Within DFT-r2SCAN, LuNiAl4 in #63 is found to have a magnitude of e²qQ/h at the Ni site of 8.04 MHz and a highest Ni NQR frequency of 4.52 MHz. La2MnPt3Sb4 in #115 was studied in DFT-r2SCAN, where its magnitude of e²qQ/h at the Mn site equals 16.6 MHz and its highest Mn NQR frequency equals 4.99 MHz.